First-principles data

When CaScZnGa (F-43m) is calculated with r²SCAN, the lattice constant a is 6.957 Å, the density is 4.343 g/cm³, the mean distance to the nearest neighbour is 3.012 Å and the shortest distance between two atoms is 3.012 Å. We ran GGA-PBEsol on a substitutional lanthanum impurity at the yttrium site (La_Y) (5-fold site) in orthorhombic Co2Y5Si (Fmmm) (1 in 20) and found that its lattice constant a is 10.47 Å, its lattice constant b is 10.34 Å, its lattice constant c is 13.09 Å, its mean distance from the doped site to its 5 nearest neighbours is 2.972 Å and its change in volume per atom is 0.531 %.